DFT results

[LC-ωPBE-D3(BJ)/SMD//B3LYP-D4] hydrolytic Si–O cleavage facilitated by aqueous H₂PO₄⁻ in a Si(OH)F₂-OSiH₃ cluster representing SiO₂, associative pathway, 3 additional explicit waters, etchant concentration 1 mol/L (remark: this method missed its lab check): Gibbs energy of the fourth transition state relative to the separated reactants (Si-O breaks, 25 °C) = 36.5 kJ/mol, Gibbs energy of the product complex relative to the separated reactants (25 °C) = 6.6 kJ/mol
[r2SCAN] tetragonal (P42/nmc) ZrO2 with Ti on 6.25% of the cation sites, clamped to the polar phase's (111) plane at 0% biaxial strain, in its own lowest orientation, one quasi-random Zr30Ti2O64 cell (remark: not checked against measurements; the tetragonal cell is distorted, and is tetragonal only on average): mean optical permittivity = 5.11